amorphous InGaZnO4 (cooled at 3 K/ps), O atom (bonded to 3 Ga; 3.53 Å from the defect) at interstitial H (charge -1; as a hydroxyl; nearest metals Zn at 2.4 Å, Ga at 2.5 Å, In at 2.6 Å, In at 2.7 Å and Zn at 3.0 Å) by r²SCAN (remark: such values missed their lab check; a learned potential made the glass; it may ionize in a larger cell; metals trap two of the electrons, and in HSE06 such forms are almost never as stable as charge +1; includes a lasting rearrangement of the glass) -> NQCC C_Q for ¹⁷O 4.40 MHz, quadrupolar asymmetry 0.59
amorphous In-Ga-Zn oxide (In:Ga:Zn = 5:1:3), O atom (bonded to 3 In and 1 Zn; 3.85 Å from the defect) at interstitial H (charge +1; as a hydroxyl; nearest metals In at 2.3 Å, In at 2.5 Å, In at 2.6 Å, Ga at 2.6 Å and In at 3.2 Å) by LAK on r²SCAN geometries (remark: such values missed their lab check; a learned potential made the glass; the sign means little, as η is near 1) -> NQCC C_Q for ¹⁷O 1.23 MHz
amorphous In-Ga-Zn oxide (In:Ga:Zn = 2:2:1), O atom (bonded to 1 In, 1 Ga and 1 Zn; 3.70 Å from the defect) at interstitial H (charge -1; as H on metal; nearest metals Ga at 1.5 Å, Ga at 2.5 Å, In at 2.6 Å, In at 3.0 Å and In at 3.1 Å) by HSE06 on r²SCAN geometries (remark: such values missed their lab check; a learned potential made the glass; usually not the lowest form at this charge; includes a lasting rearrangement of the glass) -> NQCC C_Q for ¹⁷O 5.27 MHz
amorphous In-Ga-Zn-O (In:Ga:Zn = 4:2:3), O atom (bonded to 1 In and 3 Zn at 2.00 to 2.21 Å), sample 2, generated by quenching, no defect introduced by LAK on r²SCAN geometries (remark: such values missed their lab check; a learned potential made the glass) -> NQCC C_Q for ¹⁷O -3.06 MHz